r2SCAN+SOC run on (11-20)-oriented Ta2AsP surface in No. 187, 10.0 Å thick finished: calculated E_g = 0.0 eV
BLYP run on (11-20)-oriented GaAlAs2 surface in No. 160, 4.0 Å thick finished: ionization energy = 5.1 eV
r2SCAN run on marcasite-type CuSe2, Se_i (q = 0), 24-atom host supercell, Se-rich regime (remark: doubtful: it includes the strain energy of another functional's geometry) finished: energy of formation = 2.9 eV
HSE06@PBE run on 2H β-GaSe, nanosheet, 1L finished: electron affinity = 3.5 eV [observed: GaSe (phase not stated): electron affinity 3.35 eV]
PET-MAD-S 1.6 (machine-learned potential) run on (100)-oriented CaSn surface in No. 63, 4.8 Å thick finished: surface formation energy = 0.9 J m-2
PBEsol run on (11-20)-oriented ferroelectric LiNbO3 surface in No. 161, 5.1 Å thick finished: surface formation energy = 0.9 J m-2
HSE06@PBE run on (11-20)-oriented Ge3Si surface in No. 160, 8.0 Å layer with hydrogen surface passivation finished: ionization energy = 4.9 eV
PBE+D3(BJ) run on (11-20)-oriented Cd2PCl surface in No. 156, 6.5 Å thick finished: electron affinity = 4.2 eV